Calculated properties

amorphous HfO2 with 6.7 OH/nm², reaction [C5H9O2]* + Hf(NMe2)4 → NMe2* + [C5H9O2]Hf(NMe2)3* (Hf(NMe2)4 = tetrakis(dimethylamido)hafnium) at a full inhibitor layer of pivalic acid (bound by tBuCOOH + OH* → C5H9O2* + H2O; 3.3 per nm²), A = 1.19 nm² per cell / rev-vdW-DF2//r2SCAN+rVV10 (remark: not checked against measurements; a chelated product may be lower; a product has no bond to the surface, and might desorb; one patch of a glass that a learned potential made) / ΔE_r for forming the adsorbed products from the non-interacting reactants: 0.34 eV
CCHCHCHCH(C)O* + O* → CCHCCHCH(C)O* + OH* on Ru(10-15) / rev-vdW-DF2 (remark: a much lower path may exist) / length of the breaking C-H bond in the transition state: 1.34 Å / H–O distance in the transition state, forming bond: 1.36 Å / abs(ν_imag) at the TS, rigid slab: 1433 cm^-1 / Bader charge on the adsorbate in the transition state (net): -2.35 e / ΔE_ZPE‡ for the forward reaction: -0.17 eV
gas-phase dissociative electron attachment e⁻ + Rh(acac)(chd) → Rh(acac)⁻ + chd, acac: acetylacetonato, chd: 1,3-cyclohexadiene / r2SCAN-D4//ωB97X-D3(BJ) (remark: not checked against measurements; a ground state's spin is unsure) / E_th (thermochemical, 0 K): 2.73 eV
amorphous In-Ga-Zn oxide (In:Ga:Zn = 5:1:6), O atom (bonded to 3 In and 1 Zn; 2.63 Å from the defect) at interstitial H (charge -1; as H on metal; nearest metals In at 1.8 Å, Zn at 2.2 Å, Zn at 2.5 Å, Zn at 3.2 Å and In at 3.3 Å) / LAK on r2SCAN geometries (remark: such values missed their lab check; a learned potential made the glass; usually not the lowest form at this charge) / ¹⁷O C_Q: -2.42 MHz